bare Ru(0001) surface, surface Ru atom (bonded to 9 Ru, and to C of the adsorbate; level with the adsorbate-free surface's top heavy atom; one of 3 alike) beside reacted AlMe2Cl (split into CH3Al (on Ru), CH3 (on Ru) and Cl (on Ru)), coverage 0.99 per nm²
functional: PBEsol ΔSCF on r²SCAN+rVV10 geometries
remark: its lab check passed, but had no case like this; other products may be lower
Ru 3d5/2 binding energy (referenced to the Fermi level, calibrated to one measured line): 279.81 eV
ruthenium 3d5/2 core-electron binding energy shift (ΔCEBE) from the same level in the substrate: -0.18 eV